ZrAl [Cmcm], 0.2 at.% excess Zr; r2SCAN + dilute-defect thermodynamics (remark: this method missed its lab check on diffusion in compounds); effective activation energy at 300 °C of diffusion by the Zr vacancy, formation plus migration (along b): 5.98 eV; effective activation energy at 300 °C of diffusion by the Al interstitial, formation plus migration (along b): 5.06 eV; effective activation energy at 300 °C of diffusion by the Zr interstitial, formation plus migration (along b): 4.23 eV
ZrSi2 [Cmcm], 0.2 at.% excess Zr; r2SCAN + dilute-defect thermodynamics (remark: this method missed its lab check on diffusion in compounds; a lower path may exist); effective activation energy at 300 °C of diffusion by the Zr vacancy, formation plus migration (along a): 8.31 eV; effective activation energy at 300 °C of diffusion by the Si antisite-vacancy pair, formation plus migration (along a): 11.15 eV; effective activation energy at 300 °C of diffusion by the Zr antisite-vacancy pair, formation plus migration (along a): 2.25 eV; effective activation energy at 300 °C of diffusion by the divacancy, formation plus migration (along a): 5.83 eV; effective activation energy at 300 °C of diffusion by the Zr interstitial, formation plus migration (along a): 4.73 eV
zirconium monosilicide (ZrSi) [#63], Zr excess of 0.2 at.%; r2SCAN + dilute-defect thermodynamics (remark: this method missed its lab check on diffusion in compounds; a lower path may exist); effective activation energy at 300 °C of diffusion by the Zr vacancy, formation plus migration (along c): 7.54 eV; effective activation energy at 300 °C of diffusion by the Si antisite-vacancy pair, formation plus migration (along c): 13.83 eV; effective activation energy at 300 °C of diffusion by the Zr interstitial, formation plus migration (along c): 7.55 eV
dizirconium silicide (Zr2Si) [#140], Zr excess of 0.2 at.%; PBEsol + dilute-defect thermodynamics (remark: the same calculation in r2SCAN missed its lab check on diffusion in compounds); effective activation energy at 300 °C of diffusion by the Zr vacancy, formation plus migration (in the basal plane): 6.53 eV